Simulation summary

formula	symmetry	theory	remark	energy of mixing from InSbSeTe2 and GaSbSeTe2 in the R3m structure [meV/atom]
monoclinic In3GaSb4Se4Te8	Pm	PET-OMAD-S (machine-learned potential)	doubtful: it includes the strain energy of another functional's geometry	6.042